DFT results

Rb2ZnNp3O12 [C2/m] by r2SCAN -> n-type DOS effective mass 28 m_e, Nc at 300 K 3.8e+21 per cm³, spacing of the two lowest conduction bands in the spin channel of the CBM 0.00 eV, DOS effective mass m*_DOS (holes) 23 m_e, valence band effective density of states Nv at 300 K 2.7e+21 per cm³, ΔE to next VB (same spin) 0.54 eV
Cs3NaNp2O9 [P-3m1] by r2SCAN -> n-type DOS effective mass 34 m_e, Nc at 300 K 5e+21 per cm³, ΔE to next CB 0.00 eV, hole effective mass mp* 3.3 m_e, DOS effective mass m*_DOS (holes) 6.8 m_e, valence band effective density of states Nv at 300 K 4.4e+20 per cm³
Ag2Mo2O5(SeO3)2 [C2/c] by r2SCAN -> n-type DOS effective mass 10 m_e, Nc at 300 K 7.9e+20 per cm³, ΔE to next CB 0.00 eV, hole effective mass mp* 6.5 m_e, DOS effective mass m*_DOS (holes) 12 m_e, valence band effective density of states Nv at 300 K 1e+21 per cm³
BaMnPF [P4/nmm] by r2SCAN -> n-type DOS effective mass 7.5 m_e, Nc at 300 K 5.2e+20 per cm³, spacing of the two lowest conduction bands in the spin channel of the CBM 0.00 eV, hole effective mass mp* 0.81 m_e, DOS effective mass m*_DOS (holes) 3.3 m_e, valence band effective density of states Nv at 300 K 1.5e+20 per cm³
NaLiPbO3 [C2/m] by r2SCAN -> n-type DOS effective mass 0.37 m_e, Nc at 300 K 5.5e+18 per cm³, ΔE to next CB 2.48 eV, hole effective mass mp* 3.8 m_e, DOS effective mass m*_DOS (holes) 5.8 m_e, valence band effective density of states Nv at 300 K 3.5e+20 per cm³
Na2CrH5 [Pnma] by r2SCAN -> n-type DOS effective mass 3.0 m_e, Nc at 300 K 1.3e+20 per cm³, spacing of the two lowest conduction bands in the spin channel of the CBM 0.00 eV, DOS effective mass m*_DOS (holes) 31 m_e, valence band effective density of states Nv at 300 K 4.4e+21 per cm³, ΔE to next VB (same spin) 0.00 eV
Ca2HgAsP [Cmc2_1] by r2SCAN -> n-type DOS effective mass 0.18 m_e, Nc at 300 K 1.9e+18 per cm³, ΔE to next CB 0.38 eV, hole effective mass mp* 0.41 m_e, DOS effective mass m*_DOS (holes) 0.57 m_e, valence band effective density of states Nv at 300 K 1.1e+19 per cm³
Cs2TlAg3Cl6 [P4/mmm] by r2SCAN+rVV10 -> n-type DOS effective mass 0.47 m_e, Nc at 300 K 8.1e+18 per cm³, ΔE to next CB 0.51 eV, hole effective mass mp* 0.70 m_e, DOS effective mass m*_DOS (holes) 1.7 m_e, valence band effective density of states Nv at 300 K 5.6e+19 per cm³